Simulation summary

monoclinic Pt3Au in No. 12, Au-site Cd (Cd(Au)), 1 in 9 by DFT-PBEsol => unit cell dimension a 4.813 Å, lattice parameter b 2.780 Å, c 9.418 Å, average distance from the dopant site to its 12 nearest neighbors 2.817 Å, ΔV_atom/V_atom 0.180 %
monoclinic Ga2Al2P3Sb in No. 6, Sb-site Se (Se(Sb)), 1 in 4 by DFT-HSE06 => calculated maximum bandgap in the neighbourhood of the Fermi energy 1.303 eV, calculated energy gap between occupied and unoccupied states 0.000 eV
orthorhombic Sr2Bi3 in No. 71 by PET-MAD-S 1.6 (machine-learned potential) => Hill-averaged shear modulus G_H 19.24 GPa, VRH Young's modulus 49.13 GPa, isotropic Poisson ratio (VRH) 0.276, polycrystalline longitudinal elastic wave velocity v_l 2.892 km/s, transverse wave speed c_T in a polycrystalline solid 1.608 km/s, elastic-constant Debye temperature T_D 161.8 K
tetragonal TaRuAu in No. 107 by MACE-MPA-0 (machine-learned potential) => lowest q = 0 optical phonon frequency ν_opt (minus sign if imaginary) 96.56 cm-1
monoclinic Y4N2SSe2 in No. 12 by DFT-HSE06 => absorption edge at α = 10 μm⁻¹ 3.665 eV, optical reflectance for 589 nm light 19.36 %, refractive index n (λ = 589 nm) 2.571, k at 589 nm 0.000, refractive index n (λ = 193 nm) 2.400, k at 193 nm 1.607
monoclinic Pb6SeS2Br6 in No. 12 by r2SCAN+rVV10 => harmonic mean of the directional hole effective masses 0.506 m0, mixing energy relative to Pb2SeBr2 and Pb2SBr2 in the R-3m structure 1.535 meV per atom
monoclinic Au2CuAgS8 in No. 3 by TASK => harmonic mean of the directional hole effective masses 0.755 m0
monoclinic ordered AlP0.8Sb0.2 in No. 8 by DFT-PBEsol => polycrystalline longitudinal elastic wave velocity v_l 6.808 km/s, transverse wave speed c_T in a polycrystalline solid 3.790 km/s, elastic-constant Debye temperature T_D 448.9 K
Mg3BN3 in P4/mmm, (110) surface, 6.5 Å film by PET-OMat-S (machine-learned potential) => E_surf 0.7 J m-2
CaYPt2, (110) film, about 10 Å thick (on the ordered crystal's own axes), with Cd for the outermost Ca by DFT-PBEsol => mean nearest-neighbour (NN) spacing 2.773 Å, thickness between the outermost atoms 8.228 Å, nearest-neighbour distance from a substitution site to the rest of the slab 2.757 Å
orthorhombic Pd4Ni2Ge2Si in No. 38, (010) surface, 5.4 Å film by HISS => vacuum work function 4.7 eV
modified-fluorite RuO2, Ru-site Sr (Sr(Ru)), 1 in 8 by DFT-HSE06 => average DOS within approximately ±0.4 eV of the Fermi level 0.329 states/eV per atom
HfCrS2Te2 in P2/m, sheet, 1 layer by DFT (LDA) (remark: doubtful: it includes the strain energy of another functional's geometry) => heat of formation -0.7 eV per atom
Au4Ag4Sn in I4/mmm by HSE12s => calculated VBM–CBM gap 0.0 eV
atokite (Pd3Sn), (311) surface, 6.0 Å film by DFT-r2SCAN => calculated VBM–CBM gap 0.0 eV
tetragonal YbCoIn5 in No. 123, neutral In vacancy (V(In)) (12-fold site), 28-atom cell by DFT-PBEsol (remark: doubtful: the average over energy may be far from the value at the Fermi level itself, and can even change the other way) => average DOS within approximately ±0.4 eV of the Fermi level 1.536 states/eV per atom
tetragonal V2Pd9Bi in No. 123 by DFT-r2SCAN => largest local spin magnetic moment μ_spin 1.917 Bohr magnetons
rhombohedral PtPd2Te3Se3 in No. 146, nanosheet, 4 layers by r2SCAN+D3(BJ) => cleavage energy 0.8 J m-2
orthorhombic ordered Ge0.75Si0.25 in No. 51, Ge-site Al (Al(Ge)) (site 3 of 3), 1 in 24 by DFT (LDA) (remark: doubtful: it includes the strain energy of another functional's geometry) => substitution energy 0.6 eV
La3NiSi3 in Imm2, (010) surface, 10.8 Å film by DFT-HSE06 => vacuum work function 3.6 eV
rhombohedral Ca2LaN2 in No. 166, neutral Ca vacancy (V(Ca)), 35-atom cell by r2SCAN+D3(BJ) => average outward relaxation of the first-neighbor shell around the defect 0.305 Å, greatest distance moved by any host atom 0.306 Å
tetragonal PaCl4 in No. 141, (110) surface, 8.8 Å film by LDA+SOC (remark: doubtful) => vacuum work function 5.2 eV
tetragonal RuRh2Pt in No. 139, (100) surface, 5.7 Å film by DFT-r2SCAN => vacuum work function 5.0 eV
hexagonal Mn6BGe2 in No. 189 by DFT-PBEsol => magnetic moment per atom 0.8 μB per atom